{"formula": "LaIrNiAs2", "sg": "P4/nmm", "xc": "MACE-MPA-0 (machine-learned potential)", "lowest optical-branch frequency at the BZ center (negative for an imaginary mode) [cm^-1]": -48.36}
{"formula": "monoclinic Pd₂Sb₂TeSe", "sg": "P2₁", "xc": "PBE", "remark": "doubtful: it includes the strain energy of another functional's geometry", "enthalpy of mixing ΔH_mix from the P213 end members PdSbSe and PdSbTe [meV/atom]": 11.91}
{"formula": "ThCo2As2", "case": "(100) film, about 8 Å thick (on the ordered crystal's own axes)", "xc": "PBEsol", "cell parameter a [angstrom]": 4.134, "b-axis lattice constant [angstrom]": 9.240, "average nearest-neighbor distance [angstrom]": 2.414, "vertical distance between the top and bottom atoms [angstrom]": 6.807}
{"formula": "NaLiTa2O6", "sg": "R3", "xc": "HSE06@PBE", "calculated band-gap energy [eV]": 5.17}
{"formula": "AuSb2", "sg": "Pa-3", "case": "(001) surface, 6.7 Å film", "xc": "PBE", "vacuum work function [eV]": 4.38}
{"formula": "TiReSi (titanium rhenium silicide)", "case": "thin (101̄0)-oriented layer, thickness t ≈ 8 Å (ordered-cell indices), W substitution at the outermost Re sites", "xc": "PBEsol", "calculated band-gap energy [eV]": 0.00}
{"formula": "Ga2TeSe", "sg": "R3m", "case": "sheet, 1 layer", "xc": "LDA", "remark": "doubtful", "VBM depth below vacuum [eV]": 5.28}
{"formula": "rhombohedral CrSiTe₃", "sg": "R3̄", "case": "Sb at the Si position, 1-in-6 replacement", "xc": "LDA", "remark": "doubtful: the moment doesn't fit the electron count, so bands are partly filled on this k-mesh", "total magnetization of the cell [μ_B]": 17.88, "largest local spin magnetic moment μ_spin [μ_B]": 3.520}